We ran r²SCAN on Al-substituting Ru at the [001] symmetric tilt Σ5 (310) grain boundary in CsCl-type NiAl (solute replacing Al at 1.9 Å from the GB plane, coverage of 1 atom per 0.78 nm²) (remark: not checked against measurements) and found that its segregation energy from a substitutional site in bulk NiAl (negative if bound) is -0.16 eV.
We ran r²SCAN on substitutional Cl on the Ni site at the NiAl(110)/Ru(0001) coincidence interface (substitutional Ni site, distance to interface 1.1 Å, area per solute atom 0.93 nm², surface unit cell ratio 8:15, rotation angle 30°, Ru strain -0.2% and -2.2%) (remark: not checked against measurements; an idealized interface, with no sites tried inside the Ru) and found that its segregation energy from a substitutional site in bulk NiAl (negative if bound) is -0.91 eV.